gaseous BCpCl2, name: dichloro(cyclopentadienyl)borane
functional: G0W0@ωB97X-D3(BJ)//ωB97X-D3(BJ)
remark: not checked against measurements
binding energy of occupied level 15 (counted from the highest, with levels of like energy grouped): 22.8 eV
binding energy of occupied level 16 (counted from the highest, with levels of like energy grouped): 25.3 eV
binding energy of occupied level 17 (counted from the highest, with levels of like energy grouped): 26.2 eV
binding energy of occupied level 18 (counted from the highest, with levels of like energy grouped): 27.0 eV